Computed values

Crystal  Symmetry  Theory  Result
Ca3Hg2In  P4/mmm, No. 123  r2SCAN  volume per atom 27.1 Å3/atom
Cs2K2HgBi2  R-3m, No. 166  r2SCAN+rVV10  average atomic basin volume of cesium from Bader analysis 45.6 Å3; average atomic basin volume of potassium from Bader analysis 28.5 Å3; average atomic basin volume of mercury from Bader analysis 40.1 Å3; average atomic basin volume of bismuth from Bader analysis 72.5 Å3
La3Cu4In2  C2/m, No. 12  r2SCAN  density of states at the Fermi level 0.65 per eV per atom
Hf2NiPt  P2_1/m, No. 11  r2SCAN  formation energy -0.86 eV per atom
BiGaSnO5  C2/c, No. 15  r2SCAN  crystal density 7.44 g/cm³
Sr3Ag2Ga9  Immm, No. 71  r2SCAN  interband ε2 at 3 eV 15; interband ε2 at 5 eV 4.5
Zr8ON2  C2/m, No. 12  r2SCAN  average interband dielectric loss factor ε″ over the 800–2500 nm band 34
Li5Ni4MnO10  P-1, No. 2  r2SCAN+U  average atomic basin volume of lithium from Bader analysis 2.9 Å3; average atomic basin volume of nickel from Bader analysis 7.6 Å3; average atomic basin volume of manganese from Bader analysis 6.6 Å3; average atomic basin volume of oxygen from Bader analysis 11.8 Å3